Q: What does PET-OMAD-S (machine-learned potential) give for Lu2AsTe (space group P-6m2, No. 187)?
A: The polycrystalline transverse sound velocity is 1.695 km s⁻¹ and the θD from the mean sound velocity is 193.0 K.

Q: What does GGA-PBEsol give for LiVC2O6 (space group R-3, No. 148)?
A: The polycrystalline transverse sound velocity is 3.663 km s⁻¹ and the θD from the mean sound velocity is 580.1 K.

Q: What does GGA-PBEsol give for In4AlP4Sb (space group Imm2, No. 44)?
A: The polycrystalline transverse sound velocity is 2.528 km s⁻¹ and the θD from the mean sound velocity is 284.1 K.

Q: What does SevenNet-0 (machine-learned potential) give for Ag2Al2STe3 (space group P1, No. 1) (P1 order with 42% unlike pairs)?
A: The polycrystalline transverse sound velocity is 1.576 km s⁻¹ and the θD from the mean sound velocity is 172.3 K.

Q: What does MACE-MPA-0 (machine-learned potential) give for LaSnSbO6 (space group P-31m)?
A: The polycrystalline transverse sound velocity is 2.755 km s⁻¹ and the θD from the mean sound velocity is 372.9 K.

Q: What does optPBE-vdW give for AlNbO4 (space group P21212, No. 18)?
A: The polycrystalline transverse sound velocity is 4.539 km s⁻¹ and the θD from the mean sound velocity is 689.2 K.

Task: estimate the MACE-MPA-0 (machine-learned potential) result for InGaAlN3 (space group I212121, No. 24).
Answer: polycrystalline transverse sound velocity 3.875 km s⁻¹ and θD from the mean sound velocity 553.5 K

Q: What does PET-MAD-S 1.6 (machine-learned potential) give for Cu2HgSiSe2Te2 (space group Aem2)?
A: The polycrystalline transverse sound velocity is 1.793 km s⁻¹ and the θD from the mean sound velocity is 203.8 K.

Task: estimate the GGA-PBEsol result for GaBN2 (space group P3m1).
Answer: polycrystalline transverse sound velocity 5.125 km s⁻¹ and θD from the mean sound velocity 829.7 K

Task: estimate the GGA-PBEsol result for Li3TaNb2Co3Al3 (space group Cc).
Answer: polycrystalline transverse sound velocity 3.550 km s⁻¹ and θD from the mean sound velocity 495.2 K

Q: What does GGA-PBEsol give for MgCdHgTe3 (space group C2221, No. 20)?
A: The polycrystalline transverse sound velocity is 1.496 km s⁻¹ and the θD from the mean sound velocity is 154.5 K.

Task: estimate the MACE-MPA-0 (machine-learned potential) result for Co2PdSe4 (space group P1, No. 1) (P1 order).
Answer: polycrystalline transverse sound velocity 1.912 km s⁻¹ and θD from the mean sound velocity 244.8 K

Q: What does GGA-PBEsol give for CoPtNi2Ag4 (space group I4mm)?
A: The polycrystalline transverse sound velocity is 2.076 km s⁻¹ and the θD from the mean sound velocity is 287.9 K.

Q: What does PET-OMat-S (machine-learned potential) give for GdCoPbSi2 (space group Aem2)?
A: The polycrystalline transverse sound velocity is 2.015 km s⁻¹ and the θD from the mean sound velocity is 249.8 K.

Q: What does r²SCAN give for Sr2RuZnO6 (space group I4/m, No. 87)?
A: The polycrystalline transverse sound velocity is 2.740 km s⁻¹ and the θD from the mean sound velocity is 399.0 K.

Task: estimate the GGA-PBEsol result for Co3Sn4 (space group R-3m, No. 166) (on the lattice of Rh3Sn4).
Answer: polycrystalline transverse sound velocity 1.530 km s⁻¹ and θD from the mean sound velocity 193.6 K

Q: What does r²SCAN give for Ni5Pd (space group P4/mmm, No. 123)?
A: The polycrystalline transverse sound velocity is 3.089 km s⁻¹ and the θD from the mean sound velocity is 457.6 K.

Q: What does r²SCAN give for Ir2CoNiAl4 (space group P4mm, No. 99)?
A: The polycrystalline transverse sound velocity is 3.479 km s⁻¹ and the θD from the mean sound velocity is 494.9 K.

Q: What does PET-OMAD-S (machine-learned potential) give for AuCuBr6 (space group P3)?
A: The polycrystalline transverse sound velocity is 1.211 km s⁻¹ and the θD from the mean sound velocity is 136.3 K.

Task: estimate the r²SCAN result for Cs2YBiS4 (space group P2/m, No. 10).
Answer: polycrystalline transverse sound velocity 2.290 km s⁻¹ and θD from the mean sound velocity 243.8 K

Task: estimate the GGA-PBEsol result for Ni2FeGaN (space group P4/mmm, No. 123).
Answer: polycrystalline transverse sound velocity 3.315 km s⁻¹ and θD from the mean sound velocity 506.2 K

Q: What does PET-OMat-S (machine-learned potential) give for Ti6RuTeSe (space group P-62m, No. 189)?
A: The polycrystalline transverse sound velocity is 2.752 km s⁻¹ and the θD from the mean sound velocity is 355.9 K.

Task: estimate the PET-OMAD-S (machine-learned potential) result for MgMoN2 (space group P-6m2, No. 187).
Answer: polycrystalline transverse sound velocity 3.935 km s⁻¹ and θD from the mean sound velocity 610.4 K

Q: What does GFN1-xTB (tight binding) give for SnGeSi8 (space group Imm2, No. 44)?
A: The polycrystalline transverse sound velocity is 3.559 km s⁻¹ and the θD from the mean sound velocity is 415.7 K.